{"formula": "methylated amorphous SiO2 with 2.8 Si-CH3/nm² and 1.4 OH/nm² (model of SiOCH)", "case": "reaction O-[C3H9Si]* + MoO2Cl2 → O-MoOCl2(O[C3H9Si])* at a full inhibitor layer of (dimethylamino)trimethylsilane (bound by SiMe3(NMe2) + H* → SiC3H9* + C2H7N; 0.7 per nm²), 10 Pa gas pressure, 1.45 nm² cell", "xc": "transition-state theory on r2SCAN+rVV10", "remark": "not checked against measurements; one patch of a glass that a learned potential made; the product can fall back, so it assumes a further step that takes 1 s; the slab may have a lower form; with estimated vibrations", "log10 of the net rate per site in s⁻¹, ignoring competing reactions (250 °C)": -12.0, "log10 of the net rate per site in s⁻¹, ignoring competing reactions (400 °C)": -10.7, "log10 of the net rate per site in s⁻¹, ignoring competing reactions (550 °C)": -11.4}
{"formula": "amorphous Si3N4, surface groups: 4.3 NH2/nm² + 4.3 NH/nm²", "case": "reaction N-[C3H7Cl2Si]* + Ru(EtCp)2 → N-Ru(EtCp)* + [C3H7Cl2Si]EtCp (Ru(EtCp)2 = bis(ethylcyclopentadienyl)ruthenium) at a full inhibitor layer of trichloro(propyl)silane (bound by Si(nPr)Cl3 + H* → SiC3H7Cl2* + HCl; 2.6 per nm²), less one molecule per cell,, 10 Pa gas pressure, 1.16 nm² cell", "xc": "transition-state theory on rev-vdW-DF2//r2SCAN+rVV10", "remark": "not checked against measurements; a spectator ligand has slipped on or left its metal; from a constrained structure, not a true saddle; its edge-sharing tetrahedra may be unusually reactive; one patch of a glass that a learned potential made; the separated products may be too high; the slab has a lower form; with estimated vibrations", "log10 of the net rate per site in s⁻¹, ignoring competing reactions (150 °C)": -37.5, "log10 of the net rate per site in s⁻¹, ignoring competing reactions (250 °C)": -30.6, "log10 of the net rate per site in s⁻¹, ignoring competing reactions (350 °C)": -25.9}
{"formula": "clean ruthenium (0001) surface", "case": "reaction Hf(NEtMe)4 → Hf(NEtMe)3* + NEtMe* (Hf(NEtMe)4 = tetrakis(ethylmethylamido)hafnium) at a full inhibitor layer of acetylacetone (enol) (bound by Hacac → C5H7O2* + ½ H2; 2.5 per nm²), 10 Pa gas pressure, 1.57 nm² cell", "xc": "transition-state theory on rev-vdW-DF2//r2SCAN+rVV10", "remark": "not checked against measurements; the inhibitors move aside, over an unknown barrier; with estimated vibrations", "log10 of the net rate per site in s⁻¹, ignoring competing reactions (150 °C)": -17.7, "log10 of the net rate per site in s⁻¹, ignoring competing reactions (250 °C)": -15.7, "log10 of the net rate per site in s⁻¹, ignoring competing reactions (350 °C)": -14.2}